According to r²SCAN, KMg₃ScSb₄O₁₅ [P3̄, no. 147] has a magnetic moment of 0.00 Bohr magnetons per atom.
At the r2SCAN+rVV10 level, KHf2Zr2N5 [R-3m] shows a magnetic moment of 0.00 Bohr magnetons per atom.
At the r²SCAN level, Co3Ni2Pt [C2] shows a magnetic moment of 1.25 Bohr magnetons per atom.
According to r²SCAN, TiO₂ [Pnnm, no. 58] has a magnetic moment of 0.00 Bohr magnetons per atom.